Relaxed structures from a DFT study of these cases:
- a Si vacancy with added 3 H near the interface of amorphous SiO2 on amorphous InGaZnO4
- a Si vacancy near the interface of amorphous SiO2 on amorphous InGaZnO4

They can include metastable forms and reference structures, such as a clean host or a free molecule. Learned potentials proposed many of the starting structures, and made any amorphous part.

A periodic cell (Ga20H3In20O150Si34Zn20, charge +3), relaxed in r2SCAN:
247
Lattice="11 0 0 0 11 0 0 0 26.3236" pbc="T T T"
Si 9.327 10.142 0.055
O 4.751 10.317 0.067
O 7.633 10.008 0.162
O 9.778 0.59 0.479
O 6.746 1.943 0.452
Zn 0.462 5.842 0.513
O 1.573 7.519 0.488
Zn 8.861 2.191 0.601
O 4.654 3.776 0.579
Ga 6.293 0.198 0.705
O 2.166 2.551 0.722
In 5.411 5.836 0.849
O 2.089 10.445 0.814
O 9.557 6.078 0.96
O 6.623 7.524 1.123
O 10.035 9.069 1.088
In 8.622 7.64 1.818
Ga 0.933 8.812 1.815
Zn 3.044 3.929 1.933
O 9.112 3.336 2.143
In 1.91 1.062 2.172
O 1.119 4.817 2.151
O 6.055 10.866 2.482
Zn 4.633 9.46 2.637
O 4.339 5.494 2.654
Ga 10.752 3.702 2.821
O 2.751 8.528 2.796
O 0.013 7.592 3.069
O 6.033 2.951 3.183
O 0.732 10.309 3.161
O 3.515 0.015 3.336
O 0.528 2.125 3.349
O 3.192 2.627 3.443
Zn 7.887 2.606 3.38
O 8.187 8.628 3.607
Zn 3.714 7.072 3.695
Ga 5.595 4.629 3.758
Zn 0.879 6.02 3.78
Zn 7.479 10.397 3.769
O 7.058 5.743 3.883
In 5.051 1.306 3.983
O 8.579 0.968 4.15
Ga 2.277 9.873 4.103
O 5.152 8.336 4.253
O 10.437 4.653 4.46
In 10.652 0.693 4.604
In 9.991 8.297 4.741
Zn 6.888 7.532 4.78
O 2.437 6.243 4.932
Ga 2.537 2.265 5.131
O 6.28 0.027 5.252
In 8.477 5.045 5.297
O 1.708 0.641 5.44
O 4.838 4.712 5.457
O 7.364 3.29 5.584
O 2.609 9.122 5.709
O 8.65 7.042 5.84
O 10.094 10.045 5.772
O 4.231 1.952 5.914
Zn 5.133 9.493 5.894
O 0.228 7.221 6.144
O 10.138 1.976 6.246
Zn 10.896 3.769 6.234
Ga 3.179 5.024 6.207
In 7.957 1.294 6.256
O 1.899 3.632 6.285
Ga 1.974 7.588 6.471
Ga 5.743 3.617 6.702
O 6.259 8.111 6.887
O 9.492 4.872 7.292
In 2.06 10.596 7.261
O 3.184 6.467 7.394
O 6.215 1.949 7.535
Ga 9.979 6.757 7.451
O 4.279 10.29 7.493
Ga 4.569 1.12 7.647
Zn 9.914 10.007 7.688
O 6.579 4.996 7.751
Zn 5.33 6.639 7.814
O 4.078 4 7.909
O 7.907 10.748 7.864
Ga 7.463 8.895 8.035
Zn 10.506 1.796 8.223
O 1.697 8.71 8.227
O 9.195 8.252 8.295
O 0.336 0.062 8.429
O 2.812 1.361 8.366
O 8.636 2.283 8.408
Ga 2.486 3.178 8.465
Ga 8.041 4.067 8.565
O 0.659 3.344 8.809
O 0.384 6.285 8.767
Ga 7.121 1.245 9.178
O 4.435 7.741 9.277
In 2.291 7.038 9.386
O 5.188 0.775 9.614
Ga 10.843 4.788 9.637
In 4.771 9.746 9.596
Zn 5.094 4.094 9.806
O 6.808 8.941 9.788
O 6.808 3.181 9.883
O 8.997 4.982 9.937
Zn 0.918 9.649 9.905
O 3.286 3.222 10.286
O 6.213 5.825 10.645
O 3.452 5.89 10.74
O 2.884 10.194 10.716
O 7.752 0.556 10.843
In 3.1 1.236 10.803
O 10.295 10.227 10.803
Ga 4.901 7.014 10.933
Ga 7.95 5.956 11.113
In 8.355 9.495 11.082
O 1.383 8.056 11.156
O 0.641 4.994 11.332
O 9.742 2.505 11.395
Zn 2.585 4.426 11.615
Ga 10.477 0.835 11.67
In 7.715 2.51 11.681
O 8.854 7.407 11.744
O 1.19 1.578 11.886
O 4.77 8.565 11.967
O 5.8 2.856 12.446
Zn 10.856 3.665 12.489
In 0.33 6.836 12.473
In 2.674 8.978 12.63
O 7.83 4.748 12.669
O 3.629 1.335 12.93
H 8.722 4.94 13.069
O 9.812 0.001 13.305
O 7.437 9.274 13.275
Ga 5.606 9.516 13.337
O 5.952 0.34 13.37
Si 5.106 1.748 13.451
O 2.705 4.244 13.496
O 2.402 6.894 13.456
O 10.202 5.435 13.603
O 10.529 8.395 13.691
O 1.349 10.334 13.717
Zn 8.603 7.801 13.752
In 1.769 1.625 13.939
Zn 7.865 0.141 14.01
O 8.148 2.096 13.961
O 4.942 5.735 14.025
O 10.826 2.7 14.139
Si 10.811 9.937 14.087
In 6.475 4.032 14.224
Si 3.174 5.629 14.166
O 4.078 9.306 14.395
H 5.245 6.319 14.765
O 5.252 2.522 14.861
Si 9.41 2.574 14.904
Si 9.625 5.497 15.153
O 8.495 6.632 15.224
O 8.779 4.064 15.309
O 10.351 10.138 15.638
O 3.07 5.718 15.757
O 2.111 2.025 15.851
Si 4.015 9.718 16.01
O 9.658 1.65 16.196
O 10.866 5.486 16.157
O 5.375 10.585 16.161
H 7.027 6.885 16.326
O 7.859 10.869 16.275
O 6.054 6.931 16.369
O 2.702 10.552 16.387
Si 9.471 0.088 16.607
O 4.097 8.445 16.965
Si 2.395 1.022 17.063
O 4.352 3.798 17.097
Si 6.474 0.225 17.153
Si 3.366 5.069 17.214
O 6.232 1.81 17.331
Si 0.396 5.386 17.686
Si 5.118 7.392 17.655
O 1.888 4.742 17.791
O 3.702 1.422 17.944
Si 4.885 2.523 17.944
O 7.409 4.478 17.923
O 1.138 0.945 18.066
O 4.202 6.139 18.099
O 9.819 10.777 18.128
O 0.429 6.906 18.238
O 10.363 4.481 18.522
O 7.378 5.479 18.596
O 6.516 10.544 18.603
O 5.931 8.045 18.905
Si 10.86 0.689 19.012
O 9.991 2.011 19.32
O 5.279 3.003 19.433
O 2.507 8.008 19.476
Si 1.055 7.319 19.667
Si 5.9 9.504 19.69
Si 10.239 3.517 19.82
O 4.335 9.784 20.004
O 3.091 4.022 20.43
O 0.11 8.373 20.437
O 0.313 10.982 20.366
O 1.24 5.984 20.543
O 0.612 3.475 20.658
Si 4.662 3.796 20.693
Si 3.317 8.73 20.685
O 9.026 4.055 20.755
O 5.315 5.273 20.842
Si 1.719 4.549 21.082
O 6.651 9.661 21.104
Si 0.627 9.68 21.261
O 4.101 7.598 21.549
O 2.217 9.522 21.567
Si 5.038 6.362 22.01
O 4.894 2.961 22.05
Si 8.768 3.928 22.346
O 6.495 6.922 22.387
O 7.478 3.013 22.614
Si 6.743 10.302 22.626
O 6.054 0.766 22.73
O 1.878 4.699 22.676
O 10.867 9.792 22.659
O 8.931 8.005 22.834
O 8.335 10.559 22.866
Si 6.051 2.349 22.997
O 10.135 3.389 23.013
O 8.521 5.382 23.091
Si 7.853 6.88 23.224
O 4.342 5.571 23.268
Si 9.443 9.481 23.319
O 6.125 9.335 23.746
Si 2.897 5.077 23.859
O 5.697 2.725 24.543
Si 10.575 3.438 24.577
O 2.347 6.38 24.672
O 0.746 2.356 24.823
O 2.968 3.734 24.785
O 7.572 6.965 24.831
O 9.663 9.555 24.912
O 2.998 0.949 25.143
O 10.915 4.938 25.149
O 2.832 9.123 25.051
O 9.141 3.186 25.334
Si 2.254 2.4 25.421
In 8.71 5.285 25.604
In 6.186 8.495 25.585
Si 2.757 7.601 25.657
Si 3.149 10.496 25.889
Si 5.934 3.207 26.07
O 4.314 7.304 26.118
O 6.844 4.572 26.194

A periodic cell (Ga20H3In20O150Si34Zn20, charge +3, net moment 2 μB), relaxed in r2SCAN:
247
Lattice="11 0 0 0 11 0 0 0 26.3236" pbc="T T T"
Si 9.323 10.128 0.056
O 4.747 10.303 0.072
O 7.63 9.993 0.163
O 9.774 0.576 0.482
O 6.742 1.929 0.457
Zn 0.46 5.829 0.514
O 1.571 7.505 0.49
Zn 8.857 2.177 0.607
O 4.651 3.762 0.583
Ga 6.29 0.184 0.707
O 2.164 2.537 0.725
O 2.084 10.43 0.817
In 5.408 5.822 0.851
O 9.555 6.063 0.964
O 6.62 7.51 1.125
O 10.032 9.055 1.088
In 8.619 7.627 1.82
Ga 0.93 8.8 1.815
Zn 3.041 3.916 1.935
O 9.109 3.322 2.148
In 1.906 1.048 2.174
O 1.116 4.804 2.152
O 6.053 10.852 2.484
Zn 4.629 9.447 2.636
O 4.337 5.482 2.656
Ga 10.75 3.689 2.823
O 2.748 8.515 2.797
O 0.01 7.58 3.07
O 6.03 2.938 3.185
O 0.728 10.296 3.163
O 3.512 0.002 3.337
O 0.526 2.112 3.352
O 3.19 2.614 3.445
Zn 7.884 2.594 3.387
O 8.185 8.615 3.609
Zn 3.712 7.059 3.696
Ga 5.593 4.616 3.759
Zn 0.876 6.008 3.78
Zn 7.476 10.384 3.77
O 7.056 5.73 3.885
In 5.048 1.292 3.984
Ga 2.275 9.859 4.104
O 8.577 0.954 4.152
O 5.149 8.324 4.254
O 10.434 4.641 4.462
In 10.65 0.679 4.606
In 9.988 8.284 4.743
Zn 6.884 7.52 4.782
O 2.434 6.23 4.933
Ga 2.535 2.252 5.133
O 6.277 0.014 5.254
In 8.475 5.033 5.299
O 1.706 0.628 5.441
O 4.836 4.699 5.458
O 7.362 3.276 5.583
O 2.606 9.109 5.71
O 8.648 7.03 5.842
O 10.092 10.033 5.774
O 4.229 1.94 5.915
Zn 5.13 9.48 5.894
O 0.225 7.208 6.145
O 10.137 1.964 6.246
Zn 10.894 3.757 6.234
Ga 3.177 5.012 6.207
In 7.955 1.28 6.257
O 1.897 3.62 6.287
Ga 1.972 7.575 6.472
Ga 5.74 3.603 6.702
O 6.256 8.097 6.887
O 9.49 4.859 7.292
In 2.057 10.583 7.262
O 3.181 6.454 7.396
O 6.213 1.935 7.535
Ga 9.976 6.745 7.452
O 4.276 10.277 7.493
Ga 4.567 1.107 7.648
O 6.579 4.982 7.748
Zn 9.912 9.993 7.691
Zn 5.327 6.625 7.814
O 4.078 3.987 7.911
O 7.904 10.735 7.865
Ga 7.459 8.881 8.036
Zn 10.505 1.783 8.223
O 1.694 8.697 8.228
O 9.192 8.238 8.297
O 0.334 0.05 8.429
O 2.809 1.349 8.367
O 8.634 2.269 8.407
Ga 2.484 3.166 8.465
Ga 8.039 4.053 8.564
O 0.657 3.332 8.81
O 0.38 6.272 8.768
Ga 7.118 1.231 9.177
O 4.431 7.728 9.277
In 2.287 7.026 9.388
O 5.186 0.762 9.614
Ga 10.84 4.775 9.638
In 4.768 9.732 9.597
Zn 5.092 4.078 9.806
O 6.804 8.927 9.789
O 6.806 3.167 9.882
O 8.994 4.97 9.935
Zn 0.915 9.636 9.906
O 3.283 3.209 10.287
O 6.207 5.81 10.644
O 3.446 5.88 10.744
O 2.881 10.181 10.716
O 7.748 0.542 10.842
In 3.097 1.224 10.803
O 10.291 10.215 10.8
Ga 4.896 7 10.933
Ga 7.945 5.944 11.109
In 8.352 9.481 11.082
O 1.379 8.044 11.159
O 0.636 4.98 11.335
O 9.739 2.493 11.392
Zn 2.581 4.413 11.615
Ga 10.473 0.822 11.668
In 7.712 2.495 11.68
O 8.847 7.395 11.743
O 1.185 1.565 11.886
O 4.767 8.552 11.966
O 5.794 2.843 12.44
Zn 10.851 3.652 12.49
In 0.329 6.822 12.477
In 2.67 8.966 12.63
O 7.829 4.736 12.665
O 3.624 1.324 12.93
H 8.72 4.929 13.066
O 7.433 9.261 13.276
Ga 5.601 9.504 13.336
O 9.807 10.987 13.301
O 5.947 0.328 13.37
Si 5.102 1.736 13.45
O 2.703 4.232 13.496
O 2.399 6.882 13.459
O 10.196 5.423 13.606
O 10.524 8.383 13.69
O 1.344 10.321 13.716
Zn 8.598 7.788 13.751
In 1.764 1.612 13.938
Zn 7.861 0.127 14.01
O 8.143 2.081 13.956
O 4.941 5.724 14.024
O 10.819 2.688 14.141
Si 10.806 9.924 14.085
In 6.47 4.022 14.213
Si 3.172 5.616 14.166
O 4.073 9.296 14.394
H 5.244 6.306 14.766
O 5.251 2.515 14.857
Si 9.4 2.561 14.903
Si 9.615 5.483 15.155
O 8.486 6.62 15.223
O 8.764 4.051 15.304
O 10.343 10.127 15.635
O 2.111 2.017 15.848
O 3.071 5.703 15.758
Si 4.008 9.709 16.008
O 9.648 1.638 16.196
O 10.852 5.464 16.162
O 5.369 10.573 16.162
H 7.019 6.877 16.331
O 7.852 10.854 16.278
O 6.045 6.909 16.376
O 2.695 10.542 16.384
Si 9.465 0.076 16.607
O 4.088 8.433 16.961
Si 2.391 1.012 17.061
O 4.353 3.786 17.103
Si 6.468 0.213 17.155
Si 3.363 5.054 17.215
O 6.228 1.798 17.333
Si 0.391 5.364 17.688
Si 5.106 7.381 17.655
O 1.885 4.724 17.788
O 3.697 1.409 17.943
Si 4.882 2.509 17.949
O 7.423 4.516 17.978
O 1.131 0.939 18.061
O 4.192 6.128 18.102
O 9.816 10.761 18.126
O 0.422 6.884 18.241
O 10.369 4.452 18.53
O 7.518 5.543 18.603
O 6.506 10.533 18.605
O 5.921 8.033 18.902
Si 10.858 0.671 19.011
O 9.987 1.988 19.333
O 5.272 2.979 19.441
O 2.499 7.986 19.48
Si 1.046 7.297 19.67
Si 5.89 9.49 19.691
Si 10.241 3.494 19.83
O 4.324 9.767 20.006
O 3.089 4.012 20.432
O 0.102 8.352 20.441
O 0.322 10.959 20.359
O 1.228 5.962 20.546
O 0.613 3.45 20.669
Si 4.659 3.779 20.698
Si 3.311 8.709 20.688
O 9.027 4.037 20.761
O 5.317 5.254 20.847
Si 1.716 4.53 21.088
O 6.642 9.645 21.105
Si 0.624 9.66 21.261
O 4.099 7.578 21.55
O 2.211 9.497 21.574
Si 5.037 6.343 22.012
O 4.886 2.947 22.058
Si 8.764 3.912 22.352
O 6.493 6.907 22.391
O 7.472 3 22.617
Si 6.735 10.286 22.627
O 6.048 0.751 22.731
O 1.877 4.684 22.681
O 10.859 9.782 22.656
O 8.929 7.99 22.837
O 8.328 10.543 22.867
Si 6.045 2.334 23.001
O 10.13 3.371 23.02
O 8.518 5.367 23.095
Si 7.85 6.865 23.227
O 4.341 5.556 23.273
Si 9.437 9.468 23.32
O 6.117 9.32 23.748
Si 2.896 5.061 23.863
O 5.694 2.707 24.548
Si 10.572 3.423 24.582
O 2.345 6.365 24.676
O 0.743 2.34 24.827
O 2.966 3.719 24.789
O 7.57 6.951 24.834
O 9.661 9.544 24.912
O 2.995 0.934 25.146
O 2.829 9.109 25.054
O 10.912 4.923 25.152
O 9.139 3.171 25.341
Si 2.252 2.385 25.424
In 8.708 5.27 25.607
In 6.183 8.48 25.586
Si 2.754 7.586 25.66
Si 3.145 10.481 25.892
Si 5.93 3.192 26.073
O 4.312 7.29 26.121
O 6.841 4.557 26.195

A periodic cell (Ga20H3In20O150Si34Zn20, charge +4, net moment 1 μB), relaxed in r2SCAN:
247
Lattice="11 0 0 0 11 0 0 0 26.3236" pbc="T T T"
Si 9.3 10.129 0.041
O 7.618 10.014 0.139
O 4.733 10.297 0.107
O 6.748 1.937 0.436
O 9.742 0.592 0.487
Zn 0.469 5.833 0.53
O 1.563 7.509 0.495
Zn 8.836 2.2 0.636
O 4.667 3.788 0.571
Ga 6.278 0.197 0.703
O 2.189 2.552 0.725
O 2.061 10.438 0.817
In 5.422 5.834 0.864
O 9.551 6.043 0.965
O 6.64 7.518 1.127
O 10.011 9.085 1.096
In 8.632 7.62 1.844
Ga 0.944 8.807 1.827
Zn 3.041 3.932 1.943
In 1.905 1.063 2.175
O 9.069 3.305 2.191
O 1.094 4.809 2.164
O 6.057 10.869 2.484
Zn 4.623 9.458 2.62
O 4.321 5.493 2.652
Ga 10.736 3.703 2.847
O 2.736 8.526 2.799
O 10.972 7.58 3.05
O 5.998 2.953 3.164
O 0.72 10.293 3.173
O 3.511 0.01 3.323
O 0.462 2.089 3.296
O 3.148 2.616 3.45
Zn 7.847 2.63 3.484
O 8.175 8.632 3.611
Zn 3.699 7.072 3.698
Ga 5.573 4.63 3.762
Zn 0.845 6.023 3.808
Zn 7.46 10.389 3.779
O 7.041 5.737 3.897
In 5.037 1.302 3.977
Ga 2.274 9.879 4.109
O 8.551 0.961 4.168
O 5.144 8.338 4.244
O 10.408 4.641 4.475
In 10.646 0.687 4.617
In 9.982 8.306 4.744
Zn 6.874 7.53 4.8
O 2.422 6.245 4.925
O 6.267 0.01 5.248
Ga 2.547 2.264 5.162
In 8.444 5.047 5.341
O 1.704 0.639 5.433
O 7.352 3.26 5.542
O 4.806 4.691 5.451
O 2.626 9.121 5.706
O 8.636 7.051 5.835
O 10.083 10.049 5.781
O 4.242 1.942 5.917
Zn 5.095 9.467 5.902
O 0.217 7.21 6.12
Ga 3.157 5.035 6.209
In 7.955 1.288 6.299
O 10.127 1.973 6.254
O 1.888 3.633 6.287
Zn 10.884 3.775 6.267
Ga 1.958 7.6 6.479
Ga 5.701 3.598 6.701
O 6.238 8.097 6.89
O 9.476 4.874 7.297
In 2.056 10.594 7.267
O 3.164 6.47 7.395
Ga 9.968 6.765 7.446
O 6.208 1.951 7.538
O 4.279 10.276 7.496
Ga 4.569 1.104 7.675
O 6.579 4.987 7.698
Zn 9.902 10.002 7.707
Zn 5.309 6.631 7.847
O 4.068 3.991 7.92
O 7.897 10.746 7.869
Ga 7.444 8.893 8.04
Zn 10.486 1.793 8.245
O 1.659 8.709 8.196
O 2.798 1.358 8.343
O 9.178 8.252 8.283
O 0.326 0.067 8.431
O 8.616 2.29 8.404
Ga 2.467 3.172 8.47
Ga 7.99 4.063 8.583
O 0.632 3.354 8.79
O 0.344 6.284 8.752
Ga 7.095 1.26 9.21
O 4.405 7.722 9.305
In 2.24 7.052 9.386
O 5.175 0.763 9.602
Ga 10.779 4.787 9.616
In 4.769 9.724 9.631
Zn 5.046 4.053 9.837
O 6.799 8.937 9.791
O 6.783 3.178 9.906
O 8.934 4.985 9.938
Zn 0.894 9.677 9.923
O 3.244 3.195 10.292
O 6.149 5.792 10.643
O 3.354 5.851 10.712
O 2.881 10.168 10.698
In 3.058 1.21 10.819
O 10.254 10.259 10.796
O 7.73 0.583 10.854
Ga 4.808 6.952 10.966
Ga 7.884 5.931 11.133
O 1.335 8.088 11.128
In 8.322 9.518 11.106
O 0.528 5.031 11.31
O 9.704 2.548 11.412
Zn 2.438 4.403 11.561
Ga 10.436 0.867 11.681
In 7.686 2.506 11.742
O 8.85 7.337 11.763
O 1.156 1.576 11.858
O 4.717 8.458 12.054
O 5.711 2.699 12.401
In 0.125 6.915 12.362
Zn 10.794 3.726 12.533
In 2.631 8.973 12.662
O 7.649 4.783 12.764
O 3.562 1.23 12.925
O 7.503 9.356 13.123
H 8.503 4.933 13.236
O 9.794 0.06 13.32
O 5.881 0.201 13.476
Si 5.047 1.595 13.455
O 2.373 4.194 13.468
O 4.575 5.64 13.475
O 2.148 6.894 13.468
Ga 5.646 9.273 13.503
O 10.129 5.473 13.621
H 5.025 6.487 13.69
O 10.4 8.425 13.662
O 1.297 10.316 13.706
Zn 8.475 7.794 13.796
In 1.715 1.651 13.926
Zn 7.824 0.177 13.975
O 8.103 2.142 13.996
O 10.787 2.696 14.142
In 6.046 4.105 14.052
Si 2.912 5.593 14.069
Si 10.755 9.945 14.076
O 6.418 7.488 14.385
O 3.988 9.3 14.434
O 5.112 2.481 14.814
Si 9.378 2.58 14.94
Si 9.839 5.402 15.219
O 8.913 4.082 15.447
O 6.027 6.603 15.456
O 8.89 6.73 15.477
O 3.176 5.64 15.647
O 10.333 10.112 15.64
O 2.125 1.958 15.841
Si 4.002 9.707 16.035
O 0.155 5.384 16.108
O 9.638 1.62 16.202
H 8.252 6.811 16.216
O 5.346 10.598 16.178
O 7.85 10.818 16.278
O 2.697 10.487 16.526
Si 9.459 0.063 16.607
O 6.557 7.098 16.717
O 4.237 8.399 16.931
O 4.488 3.785 17.004
Si 2.404 1.007 17.093
Si 3.495 5.043 17.122
Si 6.48 0.199 17.151
O 6.274 1.788 17.328
Si 0.567 5.337 17.681
Si 5.213 7.426 17.745
O 2.064 4.721 17.799
O 3.717 1.462 17.942
Si 4.935 2.521 17.919
O 4.364 6.097 17.996
O 1.148 0.986 18.101
O 9.826 10.775 18.13
O 0.551 6.87 18.198
O 10.486 4.461 18.493
O 6.524 10.518 18.605
Si 10.853 0.701 19.013
O 5.942 8.034 19.046
O 9.983 2.023 19.33
O 5.313 3.049 19.396
O 2.589 7.984 19.485
Si 1.125 7.305 19.646
Si 5.922 9.539 19.747
Si 10.281 3.526 19.807
O 4.358 9.819 20.051
O 3.111 4.002 20.442
O 0.159 8.366 20.383
O 0.292 10.985 20.37
O 1.277 5.973 20.535
O 0.634 3.462 20.675
Si 4.69 3.814 20.669
O 9.081 4.111 20.741
Si 3.344 8.746 20.709
O 5.304 5.308 20.828
Si 1.745 4.537 21.088
O 6.688 9.709 21.145
Si 0.633 9.674 21.233
O 4.115 7.63 21.604
O 2.219 9.533 21.557
O 4.941 2.98 22.024
Si 5.044 6.374 22.017
Si 8.8 3.95 22.325
O 6.508 6.922 22.39
O 7.516 3.029 22.589
O 10.877 9.764 22.639
O 1.89 4.7 22.685
Si 6.763 10.331 22.669
O 6.076 0.792 22.777
O 8.934 8.015 22.835
O 8.355 10.582 22.919
Si 6.085 2.381 22.987
O 10.143 3.386 23.026
O 8.546 5.389 23.108
Si 7.862 6.889 23.222
O 4.36 5.574 23.279
Si 9.461 9.485 23.318
O 6.13 9.351 23.769
Si 2.92 5.066 23.861
O 5.734 2.784 24.528
Si 10.601 3.42 24.576
O 2.356 6.35 24.7
O 0.771 2.347 24.829
O 2.994 3.716 24.779
O 7.581 6.971 24.832
O 9.697 9.556 24.915
O 10.911 4.934 25.149
O 2.828 9.107 25.064
O 3.013 0.934 25.157
Si 2.283 2.391 25.425
O 9.189 3.171 25.384
In 8.712 5.292 25.572
In 6.177 8.483 25.589
Si 2.757 7.585 25.669
Si 3.138 10.48 25.902
Si 5.949 3.22 26.066
O 4.316 7.3 26.138
O 6.882 4.566 26.233

A periodic cell (Ga20H3In20O150Si34Zn20, charge +2, net moment 1 μB), relaxed in r2SCAN:
247
Lattice="11 0 0 0 11 0 0 0 26.3236" pbc="T T T"
Si 9.336 10.115 0.082
O 4.753 10.291 0.088
O 7.643 9.995 0.173
O 6.744 1.911 0.404
O 9.793 0.574 0.462
O 1.583 7.485 0.494
Zn 8.855 2.167 0.588
O 4.665 3.763 0.561
Zn 0.478 5.808 0.557
Ga 6.292 0.177 0.716
O 2.174 2.522 0.728
O 2.083 10.427 0.8
In 5.433 5.815 0.894
O 9.575 6.033 0.994
O 6.672 7.487 1.135
O 10.035 9.051 1.121
Ga 0.938 8.773 1.843
Zn 3.026 3.909 1.95
In 8.663 7.602 1.872
In 1.873 1.03 2.176
O 9.075 3.26 2.164
O 1.092 4.767 2.182
O 6.053 10.848 2.488
O 4.319 5.453 2.65
Zn 4.608 9.443 2.64
Ga 10.714 3.655 2.842
O 2.716 8.504 2.804
O 10.977 7.531 3.055
O 0.726 10.293 3.135
O 6.03 2.9 3.17
O 3.496 10.992 3.309
O 0.49 2.078 3.363
Zn 7.876 2.504 3.425
O 3.177 2.606 3.451
O 8.181 8.601 3.646
Zn 3.69 7.044 3.696
Ga 5.567 4.57 3.761
Zn 0.822 5.963 3.848
Zn 7.405 10.338 3.833
O 7.026 5.693 3.883
In 5.02 1.277 3.983
Ga 2.25 9.874 4.116
O 8.557 0.871 4.227
O 5.141 8.298 4.211
O 10.379 4.58 4.479
In 10.639 0.658 4.657
Zn 6.846 7.481 4.808
In 9.983 8.234 4.754
O 2.427 6.207 4.915
Ga 2.546 2.271 5.151
In 8.416 4.985 5.311
O 6.171 10.979 5.266
O 1.743 0.633 5.417
O 4.786 4.662 5.431
O 7.287 3.216 5.612
O 2.683 9.085 5.685
O 8.62 7.001 5.833
O 10.548 9.893 5.768
O 4.251 1.966 5.937
Zn 5.023 9.42 5.912
O 0.22 7.058 6.08
Ga 3.159 5.03 6.233
In 7.872 1.258 6.338
O 10.063 1.91 6.311
O 1.852 3.619 6.284
Zn 10.842 3.697 6.286
Ga 1.932 7.584 6.453
Ga 5.637 3.549 6.703
O 6.202 8.033 6.851
In 2.01 10.552 7.239
O 9.414 4.808 7.261
O 3.181 6.5 7.376
Ga 9.977 6.674 7.437
O 8.122 10.554 7.526
Zn 9.997 9.877 7.627
O 4.245 10.237 7.558
Ga 4.521 1.055 7.676
O 6.147 1.912 7.653
O 6.485 4.951 7.733
O 3.971 3.996 7.868
Ga 7.484 8.848 7.894
Zn 5.291 6.671 7.955
O 1.576 8.661 8.127
O 2.753 1.336 8.294
Zn 10.348 1.705 8.297
O 9.191 8.149 8.284
O 0.315 0.039 8.434
Ga 2.369 3.139 8.401
O 8.483 2.266 8.541
Ga 7.94 4.083 8.563
O 0.382 6.184 8.699
O 0.532 3.282 8.764
In 2.242 7.046 9.349
O 4.347 7.731 9.395
Ga 6.873 1.501 9.48
Ga 10.758 4.74 9.618
O 6.818 9.101 9.619
O 5.073 0.777 9.713
In 4.747 9.711 9.713
Zn 4.877 4.263 9.75
O 8.92 5.018 9.853
Zn 0.866 9.707 9.924
O 6.605 3.331 10.016
O 3.129 3.179 10.21
O 6.201 6.034 10.528
O 3.425 5.714 10.553
In 2.965 1.221 10.749
O 2.766 10.191 10.672
O 10.221 10.374 10.768
In 8.343 9.54 10.927
O 7.67 0.755 11.053
Ga 7.924 6.029 11.059
Ga 4.741 6.917 11.136
O 1.331 8.081 11.068
O 0.513 5.045 11.29
O 9.61 2.662 11.511
Zn 2.405 4.375 11.517
O 8.964 7.41 11.648
Ga 10.364 0.982 11.665
O 1.092 1.66 11.848
In 7.586 2.871 11.879
O 4.674 8.614 11.95
In 0.109 6.948 12.319
Zn 10.816 3.769 12.585
O 7.767 4.912 12.588
In 2.605 9.048 12.643
O 3.5 1.232 12.815
O 5.732 2.796 12.795
O 7.511 9.392 12.866
H 8.601 5.052 13.082
O 4.463 5.993 13.089
H 5.164 5.341 13.237
O 9.795 0.142 13.311
O 5.833 0.175 13.346
Zn 7.796 0.314 13.345
O 2.368 4.309 13.421
O 2.105 7.007 13.442
Ga 5.652 9.287 13.435
Si 4.945 1.536 13.483
O 10.194 5.486 13.631
O 10.393 8.485 13.622
Zn 8.481 7.888 13.698
O 1.271 10.376 13.709
In 1.727 1.646 13.921
Si 2.988 5.723 13.92
Si 10.722 10 14.063
O 8.082 2.14 14.223
O 10.803 2.661 14.158
O 6.543 7.847 14.413
O 3.985 9.361 14.418
O 4.772 1.988 15.003
Si 9.463 2.553 15.043
In 6.307 3.364 15.133
Si 9.865 5.441 15.216
O 8.853 6.726 15.402
O 5.991 6.972 15.354
O 3.39 5.671 15.488
O 9.066 4.067 15.565
O 10.305 10.114 15.63
O 1.984 2.045 15.868
Si 4.002 9.757 16.009
O 0.186 5.525 16.104
H 8.204 6.842 16.124
O 9.714 1.597 16.308
O 5.398 10.537 16.261
O 2.716 10.601 16.455
O 7.886 10.796 16.525
Si 9.485 0.033 16.672
O 6.538 7.374 16.679
O 4.569 3.825 16.968
Si 3.597 5.136 16.997
O 4.095 8.46 16.962
Si 2.398 1.084 17.069
Si 6.487 0.213 17.221
O 6.282 1.854 17.27
Si 0.636 5.385 17.65
O 2.164 4.832 17.675
Si 5.201 7.561 17.699
O 3.715 1.533 17.932
Si 4.935 2.558 17.93
O 4.464 6.151 17.914
O 1.229 1.01 18.172
O 0.571 6.887 18.25
O 9.963 10.708 18.167
O 10.624 4.422 18.462
O 6.39 10.725 18.753
Si 10.927 0.683 19.047
O 5.885 8.169 19.034
O 10.03 1.999 19.339
O 5.347 3.089 19.388
O 2.597 7.979 19.567
Si 1.127 7.307 19.702
Si 10.359 3.508 19.783
Si 5.863 9.626 19.816
O 4.309 9.86 20.191
O 3.15 4.047 20.423
O 0.158 8.366 20.438
O 0.364 10.989 20.421
O 1.262 5.96 20.573
O 0.7 3.428 20.671
Si 4.723 3.841 20.673
O 9.153 4.111 20.698
O 5.347 5.325 20.85
Si 3.334 8.732 20.806
Si 1.776 4.53 21.1
O 6.678 9.724 21.193
Si 0.634 9.671 21.296
O 4.117 7.608 21.672
O 2.201 9.48 21.673
O 4.97 2.973 22.003
Si 5.07 6.364 22.063
Si 8.844 3.952 22.285
O 6.518 6.94 22.43
O 7.549 3.025 22.517
O 1.937 4.676 22.69
O 10.857 9.791 22.68
Si 6.761 10.337 22.721
O 6.089 0.806 22.815
O 8.939 8.02 22.836
Si 6.124 2.401 22.979
O 10.183 3.4 22.998
O 8.569 5.391 23.038
O 8.351 10.583 22.977
Si 7.894 6.87 23.232
O 4.397 5.527 23.302
Si 9.453 9.477 23.367
O 6.122 9.356 23.813
Si 2.945 5.043 23.885
O 5.782 2.847 24.503
Si 10.594 3.428 24.572
O 2.393 6.346 24.69
O 0.761 2.34 24.82
O 2.996 3.692 24.792
O 7.621 6.933 24.838
O 9.694 9.494 24.954
O 3.014 0.922 25.141
O 2.852 9.089 25.06
O 10.932 4.92 25.165
O 9.153 3.166 25.315
Si 2.267 2.368 25.43
In 8.736 5.262 25.633
In 6.219 8.463 25.623
Si 2.78 7.573 25.68
Si 3.157 10.468 25.897
Si 5.96 3.215 26.07
O 4.337 7.285 26.153
O 6.889 4.558 26.27
